harmonic transition-state theory on optB88-vdW//rev-vdW-DF2 predicts that the reaction Ru(C2H5)Cp(CO)2* → Ru(CH3CH)Cp(CO)2* + H* on Ru(10-15) precovered with 8.9 O per nm² (lateral cell area: 1.69 nm²) (remark: the same calculation in rev-vdW-DF2 missed its lab check on clean surfaces' barriers; the layer rearranges into a higher form than its reference, and a lower one may exist; the layer has a lower arrangement that the search missed; the search may have missed a lower arrangement of the layer; may be too fast, as any rise to the separated fragments isn't counted) has a decadic logarithm of the forward rate coefficient in s⁻¹ at 200 °C of 4.2, a decadic logarithm of the forward rate coefficient in s⁻¹ at 300 °C of 5.7 and a decadic logarithm of the forward rate coefficient in s⁻¹ at 400 °C of 6.7.

harmonic transition-state theory on r2SCAN+rVV10//rev-vdW-DF2 gives the reaction Ni(iPr-dad)2* → Ni(iPr-dad)* + iPr-dad* on Al-terminated NiAl(100) (iPr-dad: 1,4-diisopropyl-1,4-diazabutadiene) (remark: the same calculation in rev-vdW-DF2 missed its lab check on barriers; the path may rise further; only an estimate, as no saddle converged) a decadic logarithm of the forward rate coefficient in s⁻¹ at 200 °C of 10.5, a decadic logarithm of the forward rate coefficient in s⁻¹ at 300 °C of 10.8, a decadic logarithm of the forward rate coefficient in s⁻¹ at 400 °C of 11.1, a log10 of the site-normalized backward rate constant in s⁻¹ at unit coverages, 300 °C of -26.1 and a common logarithm of the reaction probability per molecule striking the surface from the gas at 300 °C of 0.0.

harmonic transition-state theory on RPBE//rev-vdW-DF2 predicts that the reaction Ni(dmap)* → Ni* + dmap* on Ni/Si-terminated NiSi(010) (axes b < a < c) (dmap: 1-dimethylamino-2-propoxide) has a decadic logarithm of the forward rate coefficient in s⁻¹ at 200 °C of 6.0, a decadic logarithm of the forward rate coefficient in s⁻¹ at 300 °C of 7.2, a decadic logarithm of the forward rate coefficient in s⁻¹ at 400 °C of 8.0 and a log10 of the site-normalized backward rate constant in s⁻¹ at unit coverages, 300 °C of 11.6.

harmonic transition-state theory on rev-vdW-DF2 gives the reaction CH3C* → CH3* + C* on Al-terminated D023-ZrAl3(110) (remark: this method missed its lab check on barriers) a decadic logarithm of the forward rate coefficient in s⁻¹ at 200 °C of -0.7, a decadic logarithm of the forward rate coefficient in s⁻¹ at 300 °C of 1.7, a decadic logarithm of the forward rate coefficient in s⁻¹ at 400 °C of 3.5 and a log10 of the site-normalized backward rate constant in s⁻¹ at unit coverages, 300 °C of 3.1.

harmonic transition-state theory on r2SCAN+rVV10//rev-vdW-DF2 predicts that detachment of C2H4 from surface-bound Rh(C2H4), with both C2H4 and Rh staying adsorbed, on Rh(100) (remark: the same calculation in rev-vdW-DF2 missed its lab check on barriers; an earlier saddle may be higher) has a decadic logarithm of the forward rate coefficient in s⁻¹ at 200 °C of 9.3, a decadic logarithm of the forward rate coefficient in s⁻¹ at 300 °C of 9.8, a decadic logarithm of the forward rate coefficient in s⁻¹ at 400 °C of 10.2 and a log10 of the site-normalized backward rate constant in s⁻¹ at unit coverages, 300 °C of 10.5.

harmonic transition-state theory on r2SCAN+rVV10//rev-vdW-DF2 predicts that the loss of one H atom from adsorbed Hf(NH3)F2 to the Hf/N-terminated HfN(100) surface, leaving Hf(NH2)F2* and H* (remark: the same calculation in rev-vdW-DF2 missed its lab check on barriers; the barrier may be too low, as DFT didn't follow the whole path) has a decadic logarithm of the forward rate coefficient in s⁻¹ at 200 °C of 7.6, a decadic logarithm of the forward rate coefficient in s⁻¹ at 300 °C of 8.3, a decadic logarithm of the forward rate coefficient in s⁻¹ at 400 °C of 8.9 and a log10 of the site-normalized backward rate constant in s⁻¹ at unit coverages, 300 °C of -3.2.

harmonic transition-state theory on RPBE//rev-vdW-DF2 predicts that the reaction IrCp(CO)2* → Ir(cyclo[CCHCHCHCH])(CO)2* + H* on Ir(111) precovered with 5.6 NH per nm² (lateral cell area: 1.61 nm²) (remark: the layer rearranges into a lower form than its reference; the layer has a lower arrangement that the search missed; counts from the reactant's rearranged layer; the top may be too high, as its layer is in a higher form than the reactant's; the search may have missed a lower arrangement of the layer; may be too fast, as any rise to the separated fragments isn't counted) has a decadic logarithm of the forward rate coefficient in s⁻¹ at 200 °C of -2.7, a decadic logarithm of the forward rate coefficient in s⁻¹ at 300 °C of 0.0 and a decadic logarithm of the forward rate coefficient in s⁻¹ at 400 °C of 1.9.

harmonic transition-state theory on r2SCAN+rVV10//rev-vdW-DF2 predicts that the reaction Zn(C2H5)(dmap)* → Zn(C2H5)* + dmap* on Ni(111) (dmap: 1-dimethylamino-2-propoxide) (remark: the same calculation in rev-vdW-DF2 missed its lab check on barriers) has a decadic logarithm of the forward rate coefficient in s⁻¹ at 200 °C of 10.0, a decadic logarithm of the forward rate coefficient in s⁻¹ at 300 °C of 10.5, a decadic logarithm of the forward rate coefficient in s⁻¹ at 400 °C of 10.9, a log10 of the site-normalized backward rate constant in s⁻¹ at unit coverages, 300 °C of 6.6 and a common logarithm of the reaction probability per molecule striking the surface from the gas at 300 °C of 0.0.

harmonic transition-state theory on r2SCAN+rVV10//rev-vdW-DF2 gives the dissociation of adsorbed cyclo[CH(O)CHCHCHCHCH] into adsorbed C6H6 and O on the W(110) surface (remark: the same calculation in rev-vdW-DF2 missed its lab check on barriers) a decadic logarithm of the forward rate coefficient in s⁻¹ at 200 °C of 10.9, a decadic logarithm of the forward rate coefficient in s⁻¹ at 300 °C of 11.3, a decadic logarithm of the forward rate coefficient in s⁻¹ at 400 °C of 11.6 and a log10 of the site-normalized backward rate constant in s⁻¹ at unit coverages, 300 °C of -7.1.

harmonic transition-state theory on optB88-vdW//rev-vdW-DF2 gives the bond-breaking step SiICH3* → CH3* + SiI* on the Mo/Si-terminated (110) slab of tetragonal MoSi2 (remark: the same calculation in rev-vdW-DF2 missed its lab check on barriers) a decadic logarithm of the forward rate coefficient in s⁻¹ at 200 °C of -5.4, a decadic logarithm of the forward rate coefficient in s⁻¹ at 300 °C of -2.2, a decadic logarithm of the forward rate coefficient in s⁻¹ at 400 °C of 0.0 and a log10 of the site-normalized backward rate constant in s⁻¹ at unit coverages, 300 °C of 1.4.

harmonic transition-state theory on r2SCAN+rVV10//rev-vdW-DF2 gives the reaction Zr(CH3O)(MeCp)2(CH3)* → Zr(MeCp)2(CH3)* + CH3O* on Si-terminated ZrSi2(021) (axes c < a < b) (remark: the same calculation in rev-vdW-DF2 missed its lab check on barriers; an earlier saddle may be higher; only an estimate, as no saddle converged) a decadic logarithm of the forward rate coefficient in s⁻¹ at 200 °C of 3.9, a decadic logarithm of the forward rate coefficient in s⁻¹ at 300 °C of 5.2, a decadic logarithm of the forward rate coefficient in s⁻¹ at 400 °C of 6.2, a log10 of the site-normalized backward rate constant in s⁻¹ at unit coverages, 300 °C of 0.4 and a common logarithm of the reaction probability per molecule striking the surface from the gas at 300 °C of -0.7.

harmonic transition-state theory on RPBE//rev-vdW-DF2 gives the reaction Al(CH3)3Cl* → Al(CH3)2Cl* + CH3* on Al/Cu-terminated θ-CuAl2(101) a decadic logarithm of the forward rate coefficient in s⁻¹ at 200 °C of 12.4, a decadic logarithm of the forward rate coefficient in s⁻¹ at 300 °C of 12.5, a decadic logarithm of the forward rate coefficient in s⁻¹ at 400 °C of 12.6 and a log10 of the site-normalized backward rate constant in s⁻¹ at unit coverages, 300 °C of 7.0.

harmonic transition-state theory on rev-vdW-DF2 predicts that the reaction SiClCH3* → CH3* + SiCl* on Si/Ti-terminated Ti5Si3(0001) (remark: this method missed its lab check on barriers; the program warned about an electronic state) has a decadic logarithm of the forward rate coefficient in s⁻¹ at 200 °C of 0.0, a decadic logarithm of the forward rate coefficient in s⁻¹ at 300 °C of 2.4, a decadic logarithm of the forward rate coefficient in s⁻¹ at 400 °C of 4.2 and a log10 of the site-normalized backward rate constant in s⁻¹ at unit coverages, 300 °C of 0.3.

harmonic transition-state theory on optB88-vdW//rev-vdW-DF2 gives the reaction Ti(N(CH3)2)3(Cp)* + H* → Ti(N(CH3)2)2(Cp)* + HN(CH3)2* on Si-terminated TiSi(210) (axes b < c < a) (remark: the same calculation in rev-vdW-DF2 missed its lab check on barriers; only an estimate, as no saddle converged; further bonds break past the saddle) a 200 °C forward rate constant per site at unit coverages, log10(k/s⁻¹) of -1.3, a 300 °C forward rate constant per site at unit coverages, log10(k/s⁻¹) of 1.1, a 400 °C forward rate constant per site at unit coverages, log10(k/s⁻¹) of 2.8 and a log10 of the site-normalized backward rate constant in s⁻¹ at unit coverages, 300 °C of -9.9.

harmonic transition-state theory on RPBE//rev-vdW-DF2 gives the reaction MoCp(CO)2(NO)* → Mo(cyclo[CCHCHCHCH])(CO)2(NO)* + H* on Mo(111) (remark: an adsorbate's ring lies on the surface, and has nearly left its metal; the barrier may be too low, as DFT didn't follow the whole path; it probably has a faster way to split) a decadic logarithm of the forward rate coefficient in s⁻¹ at 200 °C of 5.1, a decadic logarithm of the forward rate coefficient in s⁻¹ at 300 °C of 6.7 and a decadic logarithm of the forward rate coefficient in s⁻¹ at 400 °C of 7.8.

harmonic transition-state theory on r2SCAN+rVV10//rev-vdW-DF2 predicts that the reaction (Cp)* → cyclo[CCHCHCHCH]* + H* on Al-terminated Ni2Al3(10-11) (remark: the same calculation in rev-vdW-DF2 missed its lab check on barriers; a much lower path may exist) has a decadic logarithm of the forward rate coefficient in s⁻¹ at 200 °C of -1.6, a decadic logarithm of the forward rate coefficient in s⁻¹ at 300 °C of 1.0, a decadic logarithm of the forward rate coefficient in s⁻¹ at 400 °C of 2.9 and a log10 of the site-normalized backward rate constant in s⁻¹ at unit coverages, 300 °C of -0.6.

harmonic transition-state theory on r2SCAN+rVV10//rev-vdW-DF2 predicts that the reaction Ti(C6H6)2(NH3)* → Ti(C6H6)(NH3)* + C6H6* on N/Ti-terminated TiN(100) (remark: the same calculation in rev-vdW-DF2 missed its lab check on barriers; the path may rise further; only an estimate, as no saddle converged) has a decadic logarithm of the forward rate coefficient in s⁻¹ at 200 °C of 4.7, a decadic logarithm of the forward rate coefficient in s⁻¹ at 300 °C of 6.0, a decadic logarithm of the forward rate coefficient in s⁻¹ at 400 °C of 7.0 and a log10 of the site-normalized backward rate constant in s⁻¹ at unit coverages, 300 °C of -1.8.

harmonic transition-state theory on rev-vdW-DF2 gives the reaction HfCpCl3* + SiCl3* → HfCpCl2* + SiCl4* on Si-terminated HfSi(210) (axes b < c < a) (remark: this method missed its lab check on barriers) a 200 °C forward rate constant per site at unit coverages, log10(k/s⁻¹) of -6.8, a 300 °C forward rate constant per site at unit coverages, log10(k/s⁻¹) of -3.1 and a 400 °C forward rate constant per site at unit coverages, log10(k/s⁻¹) of -0.5.

harmonic transition-state theory on rev-vdW-DF2 predicts that the dissociation of adsorbed SiH2Cl2 into adsorbed SiH2Cl and Cl on the Ta-covered, Si-terminated TaSi2(10-12) surface (17.7 Ta nm⁻²) (lateral cell area: 1.53 nm²) (remark: this method missed its lab check on clean surfaces' barriers; the surface itself rearranges; an adsorbed state may be short-lived; it may split as it lands; the layer has a lower arrangement that the search missed; further bonds break past the saddle) has a decadic logarithm of the forward rate coefficient in s⁻¹ at 200 °C of 12.6, a decadic logarithm of the forward rate coefficient in s⁻¹ at 300 °C of 12.6 and a decadic logarithm of the forward rate coefficient in s⁻¹ at 400 °C of 12.6.

harmonic transition-state theory on rev-vdW-DF2 gives the dissociation of adsorbed SiH2I2 into adsorbed SiHI2 and H on the Co-covered, Si-terminated CoSi2(111) surface (5.4 Co nm⁻²) (lateral cell area: 1.12 nm²) (remark: this method missed its lab check on clean surfaces' barriers; an adsorbed state may be short-lived; it may split as it lands; no saddle was found on the path) a decadic logarithm of the forward rate coefficient in s⁻¹ at 200 °C of 13.0, a decadic logarithm of the forward rate coefficient in s⁻¹ at 300 °C of 13.1 and a decadic logarithm of the forward rate coefficient in s⁻¹ at 400 °C of 13.1.

harmonic transition-state theory on RPBE//rev-vdW-DF2 gives the reaction Al(CH3)2Cl* → Al(CH3)Cl* + CH3* on Al-terminated RuAl(100) precovered with 2.5 acac per nm² (1.61 nm² cell, acac: acetylacetonate) (remark: the saddle has no imaginary mode on a rigid slab; may be too fast, as any rise to the separated fragments isn't counted) a decadic logarithm of the forward rate coefficient in s⁻¹ at 200 °C of -0.8, a decadic logarithm of the forward rate coefficient in s⁻¹ at 300 °C of 1.4 and a decadic logarithm of the forward rate coefficient in s⁻¹ at 400 °C of 2.9.

harmonic transition-state theory on r2SCAN+rVV10//rev-vdW-DF2 predicts that the reaction SiH2Cl2* → SiHCl2* + H* on Si-terminated IrSi(011) (axes b < a < c) precovered with 10.2 F per nm² (1.57 nm² cell) (remark: the same calculation in rev-vdW-DF2 missed its lab check on clean surfaces' barriers; the surface itself rearranges; the layer rearranges into a lower form than its reference; an adsorbed state may be short-lived; it may split as it lands; the layer has a lower arrangement that the search missed; counts from the reactant's rearranged layer; the search may have missed a lower arrangement of the layer; may include a further rebuilding of the surface) has a decadic logarithm of the forward rate coefficient in s⁻¹ at 200 °C of 7.8, a decadic logarithm of the forward rate coefficient in s⁻¹ at 300 °C of 8.6 and a decadic logarithm of the forward rate coefficient in s⁻¹ at 400 °C of 9.1.

harmonic transition-state theory on RPBE//rev-vdW-DF2 predicts that the reaction Al(Me-amd)(CH3)* → Al(CH3)* + Me-amd* on Al/Cu-terminated η2-CuAl(001) (axes b < c < a) (Me-amd: N,N'-dimethylacetamidinate) (remark: the saddle has no imaginary mode on a rigid slab) has a decadic logarithm of the forward rate coefficient in s⁻¹ at 200 °C of 5.2, a decadic logarithm of the forward rate coefficient in s⁻¹ at 300 °C of 6.7, a decadic logarithm of the forward rate coefficient in s⁻¹ at 400 °C of 7.8 and a log10 of the site-normalized backward rate constant in s⁻¹ at unit coverages, 300 °C of 5.1.

harmonic transition-state theory on RPBE//rev-vdW-DF2 predicts that the reaction AlH3(N(CH3)3)* → AlH3* + N(CH3)3* on Al/Rh-terminated RhAl(110) precovered with 5.9 Cl per nm² (lateral cell area: 1.01 nm²) (remark: the layer rearranges into a higher form than its reference, and a lower one may exist; the barrier may be too high, as the path starts above the reactants' lowest state; only an estimate, as no saddle converged; may be too fast, as any rise to the separated fragments isn't counted) has a decadic logarithm of the forward rate coefficient in s⁻¹ at 200 °C of 2.5, a decadic logarithm of the forward rate coefficient in s⁻¹ at 300 °C of 4.5 and a decadic logarithm of the forward rate coefficient in s⁻¹ at 400 °C of 5.9.